Calculated properties

- m-ZrO2 (-111) slab in vacuum (P21/c, 6 cation layers), bare, doped with 1 Ta for Zr and 1 N for O per 44 Å² cell, dopants in the second cation layer: r2SCAN+rVV10 (remark: not checked against measurements) solution energy (taking up monoclinic TaON and giving off monoclinic ZrO2) 0.310 eV per Ta, change on doping in the vacuum-level step (face near the dopants minus far face) 0.12 eV